DFT results

When orthorhombic Sr$_{2}$ZnF$_{6}$(112) (Cmce) (SrF (out of SrF$_{2}$) termination above F, ZnF$_{2}$, F, SrF$_{2}$ and F, from the bulk band edges) is calculated with r2SCAN, the valence band maximum below the vacuum level is 7.2 eV.